compound	space group	system	functional	result
Mn2Co3Ga	P-3m1	neutral Mn-on-Co antisite (next to 3 Ga and 5 Mn), 36-atom cell, from the pure elements	PET-OMat-S (machine-learned potential)	formation energy 0.38 eV
orthorhombic AlCr(010) surface	#62	4.1 Å thin film	PBEsol+DMFT	largest lasting moment of a d shell in the paramagnet 1.252 μB; largest instantaneous moment of a d shell 2.438 μB; mass enhancement of the quasiparticles 2.009
cubic F₆NaRb₂Tl	#225	lead at the thallium position (Pb_Tl), substitution level 1/4	r2SCAN meta-GGA	substitution energy -0.26 eV
monoclinic CaF₆Ti(100) surface	#12	8.2 Å thin film	optB88-vdW	ionization energy 9.61 eV